Computed values

Sb2Te3, 2D sheet
functional: GGA-PBE
mean in-plane stiffness (2D Young's modulus): 55.94 N/m

Cs2SnI6 double perovskite
functional: HSE06+D3(BJ)
computed smallest direct gap: 0.741 eV

rock-salt AgCl (Fm-3m), -0.5% biaxial strain in the (001) plane
functional: DFT-LDA
lowest optical phonon frequency at Γ (imaginary shown as negative): 121.9 cm-1
average ε_∞: 5.867
orientationally averaged refractive index in the long-wavelength limit: 2.422
extraordinary minus ordinary refractive index: -0.019
expt.: unstrained AgCl (Fm-3m): refractive index = 2.0638 (at 600 nm, 297.05 K); unstrained AgCl (NaCl type, Fm-3m): electronic permittivity = 4 (infrared reflectivity oscillator fit)

CoRuNi (P3m1)
functional: GGA-PBEsol
volumetric mass density: 10.46 g/cm3
avg. NN distance r_NN: 2.484 angstrom
cell parameter a: 2.559 angstrom
lattice parameter c: 6.118 angstrom
mean Ru-site bond distance (CN = 12): 2.552 angstrom

TiGe3O8 (C2/m), at the lattice parameters of SnGe3O8
functional: HSEsol
computed band gap E_g: 3.11 eV

AuGaO2 (P6_3/mmc)
functional: GGA-PBEsol
remark: doubtful: it includes the strain energy of another functional's geometry
formation energy per atom: -1.21 eV/atom

YHfRu2 (P4/mmm), -1.2% biaxial strain parallel to (001)
functional: PW91
electronic DOS in a window of about ±0.2 eV centered on the Fermi energy: 0.404 states/eV per atom
Fermi velocity averaged over the Fermi surface: 6.972 10⁵ m/s

SrNi2Ge2 (I4/mmm)
functional: GGA-PBEsol
average volume per atom: 17.4 A^3/atom

ordered Ge0.5Si0.5O2 (C222_1)
functional: GGA-PBE
average volume per atom: 16.0 A^3/atom

SrLaGaO4 (I4mm), -0.5% biaxial strain parallel to (100)
functional: GGA-PBE
strain energy per atom: 0.559 meV per atom
mean in-plane normal stress in the tension-positive convention: -1.341 GPa

AgCuAl2 (P-3m1)
functional: EAM (force field)
average volume per atom: 18.3 A^3/atom

CdHgSeTe (P3m1)
functional: GGA-PBE
lowest optical phonon frequency at Γ (imaginary shown as negative): 25.14 cm-1

Fe5Ni (Cmmm), +1% axial strain along [100] at fixed cross-section
functional: GGA-PBEsol
avg. NN distance r_NN: 2.418 angstrom
minimum first-shell coordination distance d_min of Ni: 2.414 angstrom
distance from nickel to the furthest atom in its first coordination sphere: 2.421 angstrom

RbMg2AsSe (I-4m2), at the lattice parameters of RbCd2AsSe
functional: GGA-PBEsol
remark: doubtful
direction-averaged hole mass m_h (harmonic mean): 0.803 m0

ordered CdS0.75Se0.25 (P3m1)
functional: r²SCAN
computed band gap E_g: 1.25 eV

Cd2Zn6S7Se (Cm)
functional: Stillinger-Weber (force field)
average volume per atom: 21.4 A^3/atom

NaAgSc2Te4 (P4/mmm)
functional: PET-OMAD-S (machine-learned potential)
formation energy per atom: -0.84 eV/atom

TaMoS4, 2D sheet, uniaxial strain ε_yy = -0.5%, y in-plane and ⊥ shortest lattice vector
functional: GGA-PBEsol
cell parameter a: 3.237 angstrom
cell length b: 5.579 angstrom
avg. NN distance r_NN: 2.412 angstrom
z_max − z_min of the atomic positions: 3.116 angstrom
minimum first-shell coordination distance d_min of S: 2.406 angstrom
distance from sulfur to the furthest atom in its first coordination sphere: 2.446 angstrom

perovskite-type RbNbO3 (Amm2), -4.5% biaxial strain parallel to (001)
functional: PET-OMat-S (machine-learned potential)
strain energy per atom: 49.65 meV per atom
mean in-plane normal stress in the tension-positive convention: -12.66 GPa

ordered Hf0.125Ti0.875Si (Pmmm)
functional: GGA-PBEsol
average volume per atom: 14.5 A^3/atom

Cs2PdF6 (Fm-3m), at the lattice parameters of Rb2PdF6
functional: SevenNet-0+D3(BJ) (machine-learned potential)
remark: without LO-TO splitting
highest optical phonon frequency at Γ: 590 cm-1

BaBiO2Cl (Cmcm), -2% biaxial strain parallel to (001)
functional: PET-OMat-S (machine-learned potential)
average volume per atom: 22.4 A^3/atom

SiSn (Pm-3m)
functional: GGA-PBEsol
remark: doubtful: it includes the strain energy of another functional's geometry
total-energy difference E − E_R3m: 230.2 meV per atom

Pd6AlBi (P4/mmm), -1.5% uniaxial deformation along [001]
functional: GGA-PBEsol
average transverse strain: 0.589 %